Simulation summary

Calculations on Ba2CuTi2F14 (space group C2/c) with r²SCAN shifted to the HSE06 gap yield a RI (long-wavelength limit) of 1.53, an ε_∞ of 2.34, an optical constant n at 589 nm of 1.54, an optical birefringence (λ → ∞) of 0.014, a 589 nm birefringence of 0.014 and an Abbe number V_d of 70.

With r²SCAN+rVV10 shifted to the HSE06 gap, we obtain for TlMgSbS3 (space group P21/m) a RI (long-wavelength limit) of 2.77, an ε_∞ of 7.65, an optical constant n at 589 nm of 3.16, an optical birefringence (λ → ∞) of 0.430, a 589 nm birefringence of 0.641 and an energy at which direct absorption first reaches 1 per micrometre of 2.37 eV.